With HSE06, we obtain for Ba2MgZrS5 (Cmc21) a theoretical band gap of 1.97 eV.